Simulation summary

RPBE gives L10 PdNi [No. 123] a bulk modulus of 158 GPa. PBEsol gives a zirconium substitutional on niobium in Ta₄NbN₅ [No. 187] (1 out of 4) a substitution energy of -0.24 eV. PBE gives N substituting for S (next to 3 Hf) in HfZrS2Se2 [P3m1] (under +1% of biaxial strain in the (0001) plane, 1 in 8) a computed gap between filled and empty levels of 0.000 eV. PBEsol predicts that GaAlAs₂(11-20) surface [No. 156] (film thickness 8.0 Å) has a surface energy of 0.66 J/m².